Simulation summary

r2SCAN0 predicts that AlBAs2 in #115 has a calculated lowest direct bandgap of 2.230 eV.
PBEsol predicts that VMnO2S2 in #6 (pressurized to 12 GPa) has a d_max from O to its first coordination shell of 1.906 Å and a ΔV/V0 of -9.529 %.